DFT (r2SCAN) gives the (100) facet of ScRhCuSi2 (I-4m2, tetragonal) (5.7 Å thick film) a ⟨dNN⟩ of 2.411 Å, a geometric slab thickness excluding atomic radii of 4.351 Å and a shortest interatomic distance d_min of 2.274 Å.
hybrid DFT (HSE06) gives the (010) facet of Cd4S3Te (Cm, monoclinic) (4.2 Å thick film) a ⟨dNN⟩ of 2.499 Å, a geometric slab thickness excluding atomic radii of 3.612 Å and a shortest interatomic distance d_min of 2.461 Å.